Calculated properties

DFT (LDA) predicts that the (100) facet of V₈Mo (space group I4/mmm) (thickness t = 13.4 Å) has a work function Φ of 4.0 eV.

N12 gives the (100) facet of CaNi₂O₅ (space group Pmmn) (thickness t = 8.9 Å) (remark: doubtful: the cells may be in different spin or electronic states, so their differences needn't come from the stated change) a work function Φ of 4.3 eV.

DFT-HSE06 gives the (100) facet of SrAuBi₂ (space group P4/nmm) (thickness t = 7.1 Å) a work function Φ of 3.4 eV.

WC predicts that the (110) facet of TiNiZnIn (space group F4̄3m) (thickness t = 8.7 Å) (remark: doubtful: this method may have relaxed the cell to another structure than the given one) has a work function Φ of 4.3 eV.

rVV10 gives an isolated sheet of NbVS₅ (space group P2₁/m) (number of layers: 1) a work function Φ of 5.0 eV.

DFT-HSE06 gives the (100) surface of Rh2PdSi2 (space group P4/mbm) (13.8 Å film) a work function Φ of 4.7 eV.

r2SCAN+SOC predicts that the (110) facet of HfTiTaPd (space group P4mm) (thickness t = 6.8 Å) has a work function Φ of 4.2 eV.

HISS predicts that the (112̄0) facet of Ba₂Pd₆GaAs (space group R3̄m) (thickness t = 9.9 Å) has a work function Φ of 3.8 eV.